DFT results

| Crystal | Space group | Case | Functional | Result |
|---|---|---|---|---|
| CsRbFeH4 | I-4m2 | - | DFT-PBEsol | magnetic moment 0.29 μB per atom |
| LaAu2Ge2 | I4/mmm | Cd substituting for Au, 1 in 10 | DFT-r2SCAN | a-axis length 4.463 Å; lattice parameter c 10.59 Å; ⟨d_NN⟩ (dopant site, 4-fold coordination) 2.729 Å; per-atom volume change ΔV/V_0 0.805 % |